DFT results

bare monoclinic ZrO2(-111), C atom (in C4F4; bonded to F and C, and to O of the surface) of reacted hexafluorobutadiene (split into C4F4 (on O and Zr) and 2 × F (on Zr)), coverage 0.75 per nm² / PBEsol ΔSCF on r2SCAN+rVV10 geometries (remark: its lab check passed, but had no case like this; other products may be lower; less sure, as electrons probably drifted into a level that the hole pulls down) / core-level C 1s binding energy (from the vacuum level of the adsorbate-free surface, calibrated to one measured line): 294.76 eV
bare (001) surface of C54-TiSi2, C atom (in C4H10Ga; bonded to 2 H, C and Ga) of reacted GaEt3 (split into C4H10Ga (on Si and Ti) and C2H5 (on Si and Ti)), 0.64 nm⁻² coverage / RPBE ΔSCF on r2SCAN+rVV10 geometries (remark: its lab check passed, but had no case like this; the thin slab distorts; the surface is metastable, as it has a lower form; other products may be lower) / core-level C 1s binding energy (from the Fermi level, calibrated to one measured line): 284.54 eV
Si(100)-(2×1), with one F on each dimer atom, C atom (in C7H5CoO2; bonded to H, 2 C and Co; one of 5 alike) of reacted CoCp(CO)2 (inserted into a surface Si-Si bond), coverage 0.85 per nm² / r2SCAN ΔSCF on r2SCAN+rVV10 geometries (remark: its lab check passed, but had no case like this; other products may be lower) / core-level C 1s binding energy (from the vacuum level of the adsorbate-free surface, calibrated to one measured line): 290.49 eV
(3NH2 + NH3)/AlN(0001) with one adsorbate on each top-layer Al, C atom (bonded to H, O and 2 C) of intact adsorbed AlMe2(OiPr), 1.00 nm⁻² coverage / HSE06 ΔSCF on r2SCAN+rVV10 geometries (remark: its lab check passed, but had no case like this; the slab has an unscreened polarization field; the slab's own field lowers the top's lines by roughly 0.55 eV against the substrate's) / core-level C 1s binding energy (from the vacuum level of the adsorbate-free surface, calibrated to one measured line): 290.39 eV
hydroxylated monoclinic HfO2(-111), with 2.3 terminal OH and 2.3 bridging OH per nm², C atom (in C2H7HfNO; bonded to 3 H and N; one of 2 alike) of the adsorbed product of the step (O)2Hf(NMe2)2* + H2O → (O)2Hf(NMe2)(OH)* + HNMe2 (earlier: Hf(NMe2)4 binds at O-H and loses NMe2 as HNMe2, then the grafted group loses NMe2 as HNMe2 to another O-H), coverage 0.76 per nm² / PBEsol ΔSCF on r2SCAN+rVV10 geometries (remark: its lab check passed, but had no case like this; the product may have lower forms) / core-level C 1s binding energy (from the vacuum level of the adsorbate-free surface, calibrated to one measured line): 290.46 eV
uncovered (110) face of tungsten, C atom (in C4H12N2Sn; bonded to 3 H and N; one of 4 alike) of reacted Sn(NMe2)4 (split into C4H12N2Sn (on W) and 2 × C2H6N (on W)), 0.88 nm⁻² coverage / RPBE ΔSCF on r2SCAN+rVV10 geometries (remark: its lab check passed, but had no case like this; other products may be lower; the hole is probably overscreened in this small cell; a charge-transfer final state, so the main line may lie higher) / core-level C 1s binding energy (from the Fermi level, calibrated to one measured line): 286.13 eV
bare TiN(100), C atom (bonded to 2 C and O, and to Ti of the surface) of intact adsorbed acetylacetone (enol), coverage 0.86 per nm² / RPBE ΔSCF on r2SCAN+rVV10 geometries (remark: its lab check passed, but had no case like this) / core-level C 1s binding energy (from the Fermi level, calibrated to one measured line): 285.26 eV
Ru(0001)-(2×2) with 0.25 ML of O in hcp sites, C atom (bonded to F and 2 C, and to Ru of the surface; one of 2 alike) of intact adsorbed hexafluorobutadiene, 0.99 nm⁻² coverage / RPBE ΔSCF on r2SCAN+rVV10 geometries (remark: its lab check passed, but had no case like this; at best metastable, as a reacted form is lower; a bond of the surface opens) / core-level C 1s binding energy (from the Fermi level, calibrated to one measured line): 286.00 eV
bare Pt(111), C atom (in C2H6N; bonded to 3 H and N; one of 2 alike) of the adsorbed product of the step SiMe3(NMe2) → SiMe3* + NMe2*, coverage 0.94 per nm² / PBEsol ΔSCF on r2SCAN+rVV10 geometries (remark: its lab check passed, but had no case like this; the program warned about the relaxation's electronic state; the product may have lower forms) / core-level C 1s binding energy (from the Fermi level, calibrated to one measured line): 284.75 eV
clean NiAl(110) surface, C atom (bonded to 3 H and S) of intact adsorbed MeSH, 1.08 nm⁻² coverage / r2SCAN ΔSCF on r2SCAN+rVV10 geometries (remark: its lab check passed, but had no case like this) / core-level C 1s binding energy (from the Fermi level, calibrated to one measured line): 285.27 eV
bare α-Al2O3(0001), C atom (in C2H3O2; bonded to 2 O and C) of reacted acetic acid (split into C2H3O2 (on Al) and H (on O)), coverage 0.73 per nm² / HSE06 ΔSCF on r2SCAN+rVV10 geometries (remark: other products may be lower; less sure, as electrons probably drifted into a level that the hole pulls down) / core-level C 1s binding energy (from the vacuum level of the adsorbate-free surface, calibrated to one measured line): 294.28 eV
gaseous pivalic acid (tBuCOOH), C atom (bonded to 2 O and C), isolated molecular species / PBEsol ΔSCF on r2SCAN+rVV10 geometries / core-level C 1s binding energy (from the vacuum level, calibrated to one measured line): 294.51 eV / core-level C 1s binding-energy shift (relative to C bonded to 4 H in gaseous CH4): 3.67 eV
gaseous trimethoxy(phenyl)silane (SiPh(OMe)3), C atom (bonded to H and 2 C; C-C 1.39 Å; the lower in binding energy of 2 such; one of 2 alike), isolated molecular species / PBEsol ΔSCF on r2SCAN+rVV10 geometries / core-level C 1s binding energy (from the vacuum level, calibrated to one measured line): 290.22 eV / core-level C 1s binding-energy shift (relative to C bonded to 4 H in gaseous CH4): -0.62 eV
amorphous SiO2 with 2.1 OSiMe3 and 2.1 OH per nm², surface C atom (bonded to 3 H, and to C of the adsorbate; 0.3 Å below the adsorbate-free surface's top heavy atom) beside reacted acetic acid (turned into C3H7O2 (with CH3 from the slab, on Si)), 0.69 nm⁻² coverage / HSE06 ΔSCF on r2SCAN+rVV10 geometries (remark: its lab check passed, but had no case like this; one small patch, and a learned potential made the glass; the surface is metastable, as it has a lower form; other products may be lower) / core-level C 1s binding energy (from the vacuum level of the adsorbate-free surface, calibrated to one measured line): 289.56 eV
(2×2)-O_fcc/Ir(111) at θ_O = 0.25, C atom (in C9H15Pt; bonded to H, 2 C and Pt; one of 3 alike) of the adsorbed product of the step Pt(MeCp)Me3 → C9H15Pt* + H* (Pt(MeCp)Me3 dissociates at a C-H bond of the ring's methyl), 0.98 nm⁻² coverage / r2SCAN ΔSCF on r2SCAN+rVV10 geometries (remark: its lab check passed, but had no case like this; the product may have lower forms) / core-level C 1s binding energy (from the Fermi level, calibrated to one measured line): 284.55 eV
bare amorphous InGaZnO4, C atom (in C4H10Ga; bonded to 2 H, C and Ga; C-C 1.53 Å, C-Ga 1.99 Å) of reacted GaEt3 (split into C4H10Ga (on O) and C2H5 (on Ga)), coverage 0.86 per nm² / r2SCAN ΔSCF on r2SCAN+rVV10 geometries (remark: its lab check passed, but had no case like this; one small patch, and a learned potential made the glass; other products may be lower) / core-level C 1s binding energy (from the vacuum level of the adsorbate-free surface, calibrated to one measured line): 289.31 eV
bare β-Si3N4(0001), C atom (bonded to 3 H and C) of intact adsorbed acetic acid, coverage 0.67 per nm² / HSE06 ΔSCF on r2SCAN+rVV10 geometries (remark: its lab check passed, but had no case like this; the surface is metastable, as it has a lower form; at best metastable, as a reacted form is lower) / core-level C 1s binding energy (from the vacuum level of the adsorbate-free surface, calibrated to one measured line): 290.43 eV
gaseous hexane, C atom (bonded to 3 H and C; one of 2 alike), isolated molecular species / r2SCAN ΔSCF on r2SCAN+rVV10 geometries / core-level C 1s binding energy (from the vacuum level, calibrated to one measured line): 290.43 eV / core-level C 1s binding-energy shift (relative to C bonded to 4 H in gaseous CH4): -0.41 eV / initial-state part of the C 1s shift (relative to C bonded to 4 H in gaseous CH4): 0.14 eV / final-state (screening) part of the C 1s shift (relative to C bonded to 4 H in gaseous CH4): -0.55 eV
uncovered (110) face of molybdenum, C atom (in C3H9Si; bonded to 3 H and Si, and to Mo of the surface; one of 2 alike) of reacted SiMe3Cl (split into C3H9Si (on Mo) and Cl (on Mo)), 0.89 nm⁻² coverage / RPBE ΔSCF on r2SCAN+rVV10 geometries (remark: its lab check passed, but had no case like this; other products may be lower) / core-level C 1s binding energy (from the Fermi level, calibrated to one measured line): 283.99 eV
gaseous 2,3-dimethyl-1,3-butadiene (dmbd), C atom (bonded to 3 C; one of 2 alike), isolated molecular species / HSE06 ΔSCF on r2SCAN+rVV10 geometries / core-level C 1s binding energy (from the vacuum level, calibrated to one measured line): 290.72 eV / core-level C 1s binding-energy shift (relative to C bonded to 4 H in gaseous CH4): -0.12 eV
bare Rh(111), C atom (bonded to H and 2 C, and to Rh of the surface; one of 5 alike) of intact adsorbed aniline, coverage 1.01 per nm² / r2SCAN ΔSCF on r2SCAN+rVV10 geometries (remark: its lab check passed, but had no case like this) / core-level C 1s binding energy (from the Fermi level, calibrated to one measured line): 284.34 eV
uncovered (0001) face of cobalt, C atom (in C5MoO5; bonded to O and Mo, and to 3 Co of the surface; one of 2 alike) of reacted Mo(CO)6 (split into C5MoO5 (on Co) and CO (on Co)), 1.19 nm⁻² coverage / r2SCAN ΔSCF on r2SCAN+rVV10 geometries (remark: its lab check passed, but had no case like this; other products may be lower) / core-level C 1s binding energy (from the Fermi level, calibrated to one measured line): 285.14 eV
adsorbate-free Ge(100) with buckled Ge-Ge dimers in a p(2×2) arrangement, C atom (in C5MoO5; bonded to O and Mo; one of 5 alike) of reacted Mo(CO)6 (split into C5MoO5 (on Ge) and CO (on Ge)), 0.78 nm⁻² coverage / r2SCAN ΔSCF on r2SCAN+rVV10 geometries (remark: its lab check passed, but had no case like this; other products may be lower; less sure, as electrons probably drifted into a level that the hole pulls down) / core-level C 1s binding energy (from the vacuum level of the adsorbate-free surface, calibrated to one measured line): 291.31 eV
clean RuAl(110) surface, C atom (bonded to N and 2 C; C-N 1.35 Å, C-C 1.41 to 1.43 Å) of intact adsorbed benzotriazole, 1.00 nm⁻² coverage / RPBE ΔSCF on r2SCAN+rVV10 geometries (remark: its lab check passed, but had no case like this) / core-level C 1s binding energy (from the Fermi level, calibrated to one measured line): 285.38 eV
uncovered (111) face of aluminum, C atom (in CH3; bonded to 3 H, and to Al of the surface) of reacted InMe3 (split into C2H6In (on Al) and CH3 (on Al)), 0.91 nm⁻² coverage / r2SCAN ΔSCF on r2SCAN+rVV10 geometries (remark: its lab check passed, but had no case like this; other products may be lower) / core-level C 1s binding energy (from the Fermi level, calibrated to one measured line): 283.12 eV